DFT results

According to r²SCAN on HSE06 geometries, C_N-C_N in c-BN (charge -1, spin 1/2, about C2v symmetry, nucleus: B with 1 C at 1.56 Å and 3 N at 1.57 to 1.58 Å, 1.56 Å from the atom with the most spin, mean of 4 alike) has a CQ(¹¹B) of -1.73 MHz and an integrated spin magnetization in the atom's Voronoi volume of -0.004 electrons.